Calculated properties

Calculations on Ba6Bi2NS (space group Fm-3m) with r²SCAN+rVV10 yield a σ_abs/V for a small spherical nanoparticle in water at λ = 400–700 nm of 9.7 μm²/μm³ and a σ_abs/V for a small spherical nanoparticle in water at λ = 700–1350 nm of 6.8 μm²/μm³.
Calculations on trigonal ZrFe2P2 (zirconium iron phosphide) (space group P-3m1) with r2SCAN yield a σ_abs/V for a small spherical nanoparticle in water at λ = 400–700 nm of 15 μm²/μm³ and a σ_abs/V for a small spherical nanoparticle in water at λ = 700–1350 nm of 5.7 μm²/μm³.
Calculations on orthorhombic SrRhBi2 intermetallic (space group Immm) with r²SCAN+rVV10 yield a σ_abs/V for a small spherical nanoparticle in water at λ = 400–700 nm of 19 μm²/μm³ and a σ_abs/V for a small spherical nanoparticle in water at λ = 700–1350 nm of 7.4 μm²/μm³.
With r2SCAN, we obtain for orthorhombic CaCu6Au6 intermetallic (space group Immm) a σ_abs/V for a small spherical nanoparticle in water at λ = 400–700 nm of 25 μm²/μm³ and a σ_abs/V for a small spherical nanoparticle in water at λ = 700–1350 nm of 2.8 μm²/μm³.
Calculations on orthorhombic Y5RhIn2 intermetallic (space group Pbam) with r2SCAN yield a σ_abs/V for a small spherical nanoparticle in water at λ = 400–700 nm of 21 μm²/μm³ and a σ_abs/V for a small spherical nanoparticle in water at λ = 700–1350 nm of 5.9 μm²/μm³.
With r2SCAN, we obtain for Sr5MgIn4 (space group P4/mmm) a σ_abs/V for a small spherical nanoparticle in water at λ = 400–700 nm of 31 μm²/μm³ and a σ_abs/V for a small spherical nanoparticle in water at λ = 700–1350 nm of 6.9 μm²/μm³.
Calculations on cubic ZnMn4S8 (zinc manganese sulfide) (space group F-43m) with r2SCAN yield a σ_abs/V for a small spherical nanoparticle in water at λ = 400–700 nm of 16 μm²/μm³ and a σ_abs/V for a small spherical nanoparticle in water at λ = 700–1350 nm of 8.8 μm²/μm³.
Calculations on orthorhombic IrInGa intermetallic (space group Pnma) with r2SCAN yield a σ_abs/V for a small spherical nanoparticle in water at λ = 400–700 nm of 14 μm²/μm³ and a σ_abs/V for a small spherical nanoparticle in water at λ = 700–1350 nm of 6.3 μm²/μm³.
With r2SCAN, we obtain for tetragonal Pd7GaP2 (palladium gallium phosphide) (space group I4/mmm) a σ_abs/V for a small spherical nanoparticle in water at λ = 400–700 nm of 18 μm²/μm³ and a σ_abs/V for a small spherical nanoparticle in water at λ = 700–1350 nm of 4.1 μm²/μm³.
Calculations on tetragonal MgCoSi (magnesium cobalt silicide) (space group P4/nmm) with r2SCAN yield a σ_abs/V for a small spherical nanoparticle in water at λ = 400–700 nm of 20 μm²/μm³ and a σ_abs/V for a small spherical nanoparticle in water at λ = 700–1350 nm of 7.0 μm²/μm³.
Calculations on monoclinic Zr5TiN6 (zirconium titanium nitride) (space group C2/m) with r2SCAN yield a σ_abs/V for a small spherical nanoparticle in water at λ = 400–700 nm of 62 μm²/μm³ and a σ_abs/V for a small spherical nanoparticle in water at λ = 700–1350 nm of 1.0 μm²/μm³.
With r2SCAN, we obtain for Rh2AuIn (space group Fm-3m) a σ_abs/V for a small spherical nanoparticle in water at λ = 400–700 nm of 18 μm²/μm³ and a σ_abs/V for a small spherical nanoparticle in water at λ = 700–1350 nm of 5.3 μm²/μm³.
Calculations on orthorhombic LuZn2 intermetallic (space group Imma) with r2SCAN yield a σ_abs/V for a small spherical nanoparticle in water at λ = 400–700 nm of 26 μm²/μm³ and a σ_abs/V for a small spherical nanoparticle in water at λ = 700–1350 nm of 4.6 μm²/μm³.
Calculations on Zr2Pt9Ge (space group P4/mmm) with r2SCAN yield a σ_abs/V for a small spherical nanoparticle in water at λ = 400–700 nm of 7.8 μm²/μm³ and a σ_abs/V for a small spherical nanoparticle in water at λ = 700–1350 nm of 2.1 μm²/μm³.
Calculations on tetragonal SmAu2Al2 intermetallic (space group P4/nmm) with r2SCAN yield a σ_abs/V for a small spherical nanoparticle in water at λ = 400–700 nm of 23 μm²/μm³ and a σ_abs/V for a small spherical nanoparticle in water at λ = 700–1350 nm of 5.6 μm²/μm³.
Calculations on hexagonal NdCuIn intermetallic (space group P-62m) with r2SCAN yield a σ_abs/V for a small spherical nanoparticle in water at λ = 400–700 nm of 14 μm²/μm³ and a σ_abs/V for a small spherical nanoparticle in water at λ = 700–1350 nm of 5.3 μm²/μm³.
Calculations on tetragonal NbCoNiB2 (niobium cobalt nickel boride) (space group I-4m2) with r2SCAN yield a σ_abs/V for a small spherical nanoparticle in water at λ = 400–700 nm of 16 μm²/μm³ and a σ_abs/V for a small spherical nanoparticle in water at λ = 700–1350 nm of 4.4 μm²/μm³.
With r2SCAN, we obtain for trigonal Y2RuGa6 intermetallic (space group P-3m1) a σ_abs/V for a small spherical nanoparticle in water at λ = 400–700 nm of 12 μm²/μm³ and a σ_abs/V for a small spherical nanoparticle in water at λ = 700–1350 nm of 4.7 μm²/μm³.
With r2SCAN, we obtain for rhombohedral AuHfN (gold hafnium nitride) (space group R-3m) a σ_abs/V for a small spherical nanoparticle in water at λ = 400–700 nm of 14 μm²/μm³ and a σ_abs/V for a small spherical nanoparticle in water at λ = 700–1350 nm of 2.6 μm²/μm³.
Calculations on orthorhombic Sc3HfP4 (scandium hafnium phosphide) (space group Cmmm) with r2SCAN yield a σ_abs/V for a small spherical nanoparticle in water at λ = 400–700 nm of 12 μm²/μm³ and a σ_abs/V for a small spherical nanoparticle in water at λ = 700–1350 nm of 9.4 μm²/μm³.
With r2SCAN, we obtain for orthorhombic Pd5Au6Zn intermetallic (space group Cmmm) a σ_abs/V for a small spherical nanoparticle in water at λ = 400–700 nm of 20 μm²/μm³ and a σ_abs/V for a small spherical nanoparticle in water at λ = 700–1350 nm of 5.2 μm²/μm³.
With r2SCAN, we obtain for tetragonal YRhAu2 intermetallic (space group P4/mmm) a σ_abs/V for a small spherical nanoparticle in water at λ = 400–700 nm of 11 μm²/μm³ and a σ_abs/V for a small spherical nanoparticle in water at λ = 700–1350 nm of 2.5 μm²/μm³.
With r2SCAN, we obtain for tetragonal La2Cu4Ga3Ge (lanthanum copper gallium germanide) (space group P-4m2) a σ_abs/V for a small spherical nanoparticle in water at λ = 400–700 nm of 21 μm²/μm³ and a σ_abs/V for a small spherical nanoparticle in water at λ = 700–1350 nm of 5.8 μm²/μm³.
Calculations on monoclinic Pd7In5 intermetallic (space group C2/m) with r2SCAN yield a σ_abs/V for a small spherical nanoparticle in water at λ = 400–700 nm of 28 μm²/μm³ and a σ_abs/V for a small spherical nanoparticle in water at λ = 700–1350 nm of 4.6 μm²/μm³.